Computed values

Task: estimate the HSE06-D3(BJ)//r2SCAN+rVV10 result for the etch step (*O)3SiF + HF(g) + HF(g) → (*O)2SiF2 + *OH + HF(g) (HF breaking the Si-O back bond, with a second HF as the proton's relay) on amorphous SiO₂ with an areal fluorine density of 4.1 atoms/nm² (at the Si that starts bonded to F at 1.56, O at 1.61, O at 1.62 and O at 1.64 Å, whose 1.64 Å bond breaks, 1.45 nm² cell) (remark: not checked against measurements; one patch of a glass that a learned potential made; one site of one small amorphous model; the surface is metastable, as it has a lower form).
Answer: co-adsorption energy of the two reactant molecules (negative if bound) -0.64 eV, ΔE (separated reactants → separated products) -1.20 eV, energy of the separated products relative to the separated reactants for the best site found -1.34 eV, ΔE_rxn from isolated reactants to adsorbed products (before desorption) -1.52 eV and desorption energy of the gas-phase product 0.32 eV